Within r²SCAN+U+rVV10, the (111) surface of Rb2NaMoCl6 (space group Fm-3m) is found to have a surface energy σ of 0.3 J/m^2.
The (10-1) surface of PdAl8Si7O28 (space group P1) was studied in DFT (r2SCAN) (remark: may be polar), where its surface energy σ equals 1.2 J/m^2.
Within DFT (PBEsol), the (10-12) surface of CrTi2O6 (space group P-31m) is found to have a surface energy σ of 0.5 J/m^2.
The (102) surface of La5Si4 (space group P41212) was studied in DFT (r2SCAN), where its surface energy σ equals 1.0 J/m^2.
The (010) surface of Zr6C2O (space group Pnnm) was studied in DFT (r2SCAN), where its surface energy σ equals 2.3 J/m^2.
Within DFT (r2SCAN), the (11-23) surface of CaLaIn (space group P63/mmc) is found to have a surface energy σ of 0.9 J/m^2.
The (411) surface of La4Pb3 (space group I-43d) was studied in DFT (PBEsol), where its surface energy σ equals 1.0 J/m^2.
The (001) surface of La17TmSc6O36 (space group P1) was studied in DFT (r2SCAN) (remark: may be polar), where its surface energy σ equals 1.2 J/m^2.
The (10-12) surface of Si2Te3 (space group P-31m) was studied in r²SCAN+rVV10, where its surface energy σ equals 0.3 J/m^2.
The (21-30) surface of UCo4B (space group P6/mmm) was studied in DFT (r2SCAN), where its surface energy σ equals 2.4 J/m^2.
The (100) surface of RuAl4 (space group P-421c) was studied in DFT (r2SCAN), where its surface energy σ equals 1.4 J/m^2.
Within DFT (r2SCAN), the (110) surface of Mg4InAl3Cr4S16 (space group P2/m) is found to have a surface energy σ of 0.7 J/m^2.
The (102) surface of CuPN2 (space group I-42d) was studied in r²SCAN+rVV10, where its surface energy σ equals 1.9 J/m^2.
The (110) surface of ZnFeSi2O6 (space group C2/c) was studied in r²SCAN+U+rVV10, where its surface energy σ equals 1.1 J/m^2.
Within r²SCAN+rVV10, the (012) surface of AgZn3InS5 (space group P1) is found to have a surface energy σ of 0.6 J/m^2.
The (10-12) surface of hexagonal Ti5Si3 was studied in DFT (r2SCAN), where its surface energy σ equals 2.1 J/m^2.